Q: What does RPBE ΔSCF on r2SCAN+rVV10 geometries give for a Cl atom (in Cl3Hf; bonded to Hf, and to Mo of the surface) of reacted HfCl4 (split into Cl3Hf (on Mo and O) and Cl (on Mo)) on (110) surface of molybdenum with a 2×1 superstructure of oxygen in threefold hollows at half-monolayer coverage (adsorption density 0.89 nm⁻²) (remark: its lab check passed, but had no case like this; other products may be lower)?
A: The binding energy Eb of the chlorine 2p3/2 level with respect to the Fermi energy after calibration to one experimental line is 199.06 eV.